Computed values

* fluorine-terminated m-HfO2(-111) with a F surface density of 18.3 nm⁻², ligand transfer F* + SiCl2(CH3)2 → Cl* + SiFCl(CH3)2, which hands Cl to a top Hf atom (originally bonded to 5 F and 3 O), 1.31 nm² cell: r2SCAN+rVV10 (remark: this method missed its lab check on barriers; a lower path may exist; includes a rearrangement after desorption; the starting site has a lower form; the surface is metastable, as it has a lower form) overall activation energy with desorption included, taken as the largest climb from any state to a later one 1.38 eV
* cubic Cu (Fm-3m, cubic), one boron atom captured by a single vacancy, B next to 12 Cu, including the vacancy's formation, B taken from B2H6 with release of H2: r²SCAN (remark: not checked against measurements) solution energy without ZPE correction 1.92 eV, E_sol (with ZPE) 1.50 eV
* amorphous In-Ga-Zn oxide (In:Ga:Zn = 3:1:2), O atom (bonded to 2 In and 2 Zn at 1.90 to 2.29 Å), defect-free, quenched sample 1: r²SCAN (remark: such values missed their lab check; a learned potential made the glass) NQCC C_Q for ¹⁷O -2.56 MHz, asymmetry ηQ of the quadrupole coupling tensor 0.58
* monoclinic InGaZnO4 (P2/m, monoclinic), complex of Zn on the Ga site and substitutional Li on the Zn site, with its cations ordered, in its lowest form at each charge: r²SCAN (remark: the supercell may bias an open shell's anisotropy; not checked against measurements) ∂E^f/∂ε_biax, (001) plane, tensile ε > 0, q = -1, EF = VBM -35 meV/%, strain coefficient of the formation energy for uniaxial stress along [100], tension positive, charge state q = -1, EF = VBM -4 meV/%
* Mo vacancy in a stack of amorphous Al2O3 between Mo(110) electrodes, 4.4 Å inside the electrode from interface 1, at a site bonded to 14 Mo, 8.9×10¹³ per cm²: GGA-PBEsol (remark: one site in one model; only its sign was checked against measurements) electron injection barrier shift (positive = EWF increase) 0.05 eV
* formation of In(SiH2Cl)Cl2 from InCl3 and SiH2 via gas-phase insertion: PW6B95-D3(BJ)//ωB97X-D3(BJ) ΔH_rxn at 298 K -259.6 kJ mol⁻¹
* imidazole adsorbed on Ru(0001), with a full layer of H in fcc hollows, coverage 0.99 per nm², intact: r2SCAN+rVV10 surface distortion energy 0.00 eV, adsorbate strain energy (distortion/interaction analysis) 0.00 eV, adsorbate-surface interaction energy E_int at the adsorbed geometry -0.53 eV, dispersion component of the adsorption energy from the nonlocal correlation functional -0.34 eV
* adsorbate-free monoclinic ZrO2(-111) surface, ordered monolayer of the thiol C12H10S (R-SH → RS* + H*, R = biphenyl-4-yl, H* on a surface anion), 4.51 molecules per nm², 2 per cell: r2SCAN+rVV10 on rev-vdW-DF2 geometries (remark: this kind of calculation missed its lab check; such changes were mostly too negative; protons moved, so the layer isn't quite the equation's product) WF shift vs. uncoated substrate (flat-band vacuum-level step) -1.02 eV
* otherwise H-passivated (110) surface of Si, loss peak (mostly the Si-H stretch of SiH2 bonded to Cl and Si) in the infrared difference spectrum (after less before, reacting groups only, field normal to the surface, 20 cm-1 line width) of the step SiH2Cl* → SiH* + HCl(g) (at two bonded surface atoms (Si-SiH2Cl and Si-H)), 1.3 nm² cell: r2SCAN+rVV10 (remark: not checked against measurements; this method's intensities are noisy on Si and Ge, and weak ones by twofold or more; the product may have lower forms) IIR lost per cell (one line of equal height) 3.7 km/mol
* CH3CH(CH3)NC(CH3)NC(CH3)CH3 adsorbed on Co/Si-terminated CoSi(100): rev-vdW-DF2 nearest-neighbour C_ads–Si_surf distance 2.00 angstrom, nearest-neighbour N_ads–Co_surf distance 1.91 angstrom, nearest-neighbour N_ads–Si_surf distance 1.86 angstrom, nearest-neighbour H_ads–Co_surf distance 1.76 angstrom, d_max(C-C) within the adsorbate 1.53 angstrom, longest carbon-nitrogen bond length in the adsorbate 1.49 angstrom
* α-quartz SiO2(0001) with a geminal silanol density of 9.7 × 10^14 OH/cm², etch step (*O)2Si(OH)2 + HI(g) → (*O)2SiI(OH) + H2O(g) (HI replacing OH), 1.44 nm² cell: HSE06-D3(BJ)//r2SCAN+rVV10 (remark: r2SCAN+rVV10 missed its lab check on barriers; a higher saddle may lie on the way; the saddle covers only a later part of the step) intrinsic activation energy (relative to the adsorbed reactant) 1.14 eV, energy of the transition state relative to the isolated reactants 0.85 eV, overall activation energy with desorption included, taken as the largest climb from any state to a later one 1.14 eV
* cubic Ir (Fm-3m, cubic), Ru solute atom at an Ir lattice site, coherent TB on (111),: r²SCAN (remark: not checked against measurements) E_seg at the site nearest the fault plane, negative for binding -0.042 eV
* gaseous CH3CF2CH3⁺, doublet, cation of: 2,2-difluoropropane: ωB97X-D3(BJ) least positive Hirshfeld partial charge among the CH3 groups 0.26 e, most positive CH3 group charge (Hirshfeld) 0.39 e, stockholder (Hirshfeld) charge on the C atom that carries no H 0.26 e, Hirshfeld charge per F atom 0.05 e, lowest net spin Nα − Nβ on one CH3 group (Hirshfeld partitioning) 0.11, max Hirshfeld ρ_spin on one CH3 group 0.48
* Si(CH3)2* dissociation into SiCH3* and CH3* on Mo(110): optB88-vdW//rev-vdW-DF2 (remark: not checked against measurements) energy of reaction with all species adsorbed separately -0.83 eV
* amorphous multicomponent oxide with In, Ga and Zn cations in a mole ratio of 1:2:1, Ga atom (bonded to 5 O at 1.88 to 2.08 Å), defect-free, quenched sample 4: r2SCAN with semicore states (remark: such values missed their lab check; a learned potential made the glass) nuclear quadrupole coupling constant C_Q of ⁷¹Ga 12.1 MHz
* Si dangling bond (backed by three O) with added F near the interface of SiO2 on Si(001) (model 4), 3.3 Å into the amorphous SiO2 from interface 1: HSE (remark: one site in one model; the site was built around H, so may be tight; a lower structure may be missing; not checked against measurements) fluorine binding energy (positive when bound, relative to the free atom) for a charge-conserving reaction at q = 0 6.91 eV, energy required to remove F as a free atom with EF at the bottom of the Si conduction band 6.91 eV
* the aqueous cleavage of the Hf-O bond of Hf(OH)3-OZr(OH)3 (a cluster model of doped or mixed HfO2) by OH⁻, 3 further explicit waters, etchant at 1 mol/L, hydrolysis: r2SCAN-D4/SMD//B3LYP-D4 (remark: this method missed its lab check; includes the metal's uptake of water; the metal may hold too few waters; forms with a further bridge, which can be much lower, were left out) complexation free energy at 25 °C (reactant complex minus separated reactants) -100.0 kJ mol⁻¹, Gibbs free energy of activation for Hf–O bond cleavage at 25 °C relative to the separated reactants -55.0 kJ mol⁻¹, relative Gibbs energy of the post-reaction complex (25 °C, separated reactants as zero) -80.5 kJ mol⁻¹
* non-crystalline Si3N4 with 4.3 surface NH2 and 4.3 surface NH per square nanometer, butyl(dimethylamino)dimethylsilane adsorbed, 2.33 nm² cell: r2SCAN+rVV10 (remark: one patch of a glass that a learned potential made; the slab has a lower form) change in surface dipole moment per simulation cell upon adsorption (positive when its positive end faces outward) 0.09 e Å, vibrational zero-point term in the adsorption energy 0.06 eV, entropy of adsorption in the harmonic approximation at 250 °C and 1 bar -213 J/(mol K)
* 4H-SiC (P6_3mc, hexagonal), Ni in an interstitial position, 4H polytype, neutral, 1e20 defects/cm³, averaged over directions: HSE06 (partly with r2SCAN force constants) + T-matrix and Boltzmann transport (remark: the same calculation in r2SCAN missed its lab check; from a small supercell, whose images affect the defect strongly) reduction in lattice thermal conductivity at 300 K 56 %, 1/κ_defective − 1/κ_pristine at 300 K 2.7 m K/kW
* surface dissociation step CH3CHCH3* + * → CH3CCH3* + H* on Ni/Si-terminated NiSi(111): harmonic transition-state theory on RPBE//rev-vdW-DF2 (remark: the barrier may be too low, as DFT didn't follow the whole path) 200 °C forward rate constant, log10(k/s⁻¹) -1.9, 300 °C forward rate constant, log10(k/s⁻¹) 0.7, 400 °C forward rate constant, log10(k/s⁻¹) 2.5, log10(k_rev/s⁻¹) at 300 °C, per site at unit coverages 5.4
* gas-phase abstraction Rh(Me-amd)(CO)2 + H → Rh(CH3NC(CH2)NCH3)(CO)2 + H2, Me-amd: N,N'-dimethylacetamidinate: transition-state theory with Eckart tunneling on ωB97M-V//ωB97X-D3(BJ) (remark: not checked against measurements) log₁₀ reaction probability per collision (100 °C, high-pressure limit) -7.1, log₁₀ reaction probability per collision (200 °C, high-pressure limit) -6.3, log₁₀ reaction probability per collision (300 °C, high-pressure limit) -5.7, log₁₀ reaction probability per collision (400 °C, high-pressure limit) -5.3
* bixbyite In2O3 (Ia-3), F on O's site next to interstitial F, in its lowest form at each charge: HSEsol (remark: not checked against measurements) lowest principal elastic dipole moment at charge 0 (positive sign: defect expands the lattice) 4.0 eV, middle principal value of the elastic dipole tensor Pij at q = 0 (positive = expands the crystal) 9.3 eV, P1 in the 0 charge state (elastic dipole principal values ordered P1 ≥ P2 ≥ P3, positive for dilatation of the crystal) 10.5 eV
* gaseous RhO(OH), name: hydroxooxorhodium: ωB97X-D3(BJ) zero-point vibrational energy (ZPVE) 0.421 eV
* surface dissociation step CH3CHC* + * → CH2CHC* + H* on Al/Sc-terminated Al3Sc(111): optB88-vdW//rev-vdW-DF2 (remark: not checked against measurements) energy of reaction with all species adsorbed separately 0.25 eV
* gaseous PtOF2⁺, doublet, cation of: difluorooxoplatinum: ωB97M-V//ωB97X-D3(BJ) electronic energy difference E(quartet) − E(doublet) 0.50 eV
* gas-phase dissociation nHexNH2 → CH3CH2CH2CH2CH2CHNH2 + H, parent molecule: hexylamine: r2SCAN-D4//ωB97X-D3(BJ) (remark: not checked against measurements) BDE at 0 K 3.65 eV
* cubic RhAl (Pm-3m, cubic), unsupported 0.63-nm-thick nanosheet with (110) faces, made, 3 atomic layers, with 8 Cl atoms/nm² adsorbed in an ordered layer on the top face: r²SCAN vertical distance of chlorine above the slab's uppermost atom 1.77 angstrom, shortest Cl–Al adsorbate–substrate distance 2.44 angstrom, shortest Cl–Rh adsorbate–substrate distance 2.50 angstrom, shortest distance from adsorbed Cl to Cl 2.98 Å
* dissociation of gas-phase AuCl(NH3)⁺ into Au(NH3)⁺ and Cl: ωB97M-V//ωB97X-D3(BJ) (remark: not checked against measurements) 0 K dissociation energy 1.92 eV
* a-TiO2 (4.1 OH/nm²), reaction MoCl5 → MoCl4* + Cl* at a full inhibitor layer of aniline (bound by aniline + OH* → C6H6N* + H2O; 2.7 per nm²), less one molecule per cell,, 1.46 nm² cell: HSE06-D3(BJ)//r2SCAN+rVV10 (remark: not checked against measurements; one patch of a glass that a learned potential made) apparent barrier (transition state vs. separated reactants) -0.79 eV, Ea from the adsorbed state 1.24 eV, TS energy on the inhibited surface relative to that on the uninhibited surface, each at its best site 0.78 eV, reaction energy from the separated reactants to the adsorbed products -1.62 eV
* bare α-Al2O3 (0001) substrate, Mo atom (in Cl4Mo; bonded to 4 Cl, and to 3 O of the surface) of the adsorbed product of the step MoCl5 → MoCl4* + Cl*, coverage 0.73 per nm²: PBEsol ΔSCF on r2SCAN+rVV10 geometries (remark: its lab check passed, but had no case like this; its calibration, in a metal, may not carry over; the product may have lower forms; less sure, as electrons probably drifted into a level that the hole pulls down; about the mean of a spin-split line; functionals disagree widely; less sure for a transition metal in a compound) Mo 3d5/2 binding energy (referenced to the vacuum level of the adsorbate-free surface, calibrated to one measured line) 236.38 eV
* SiFClI⁻ + Br dissociation channel of electron attachment to an isolated SiFClBrI molecule: CCSD(T)//ωB97X-D3(BJ) (remark: not checked against measurements) thermochemical threshold Eth(0 K) 0.92 eV
* gaseous IrCp, name: (cyclopentadienyl)iridium: binary-encounter-Bethe (BEB) theory on Hartree-Fock orbitals with an ωB97M-V threshold (remark: not checked against measurements; Hartree-Fock's electronic state may differ from DFT's) peak total electron-impact ionisation cross-section 17.6 Å², electron energy at the peak of the ionisation cross section 71 eV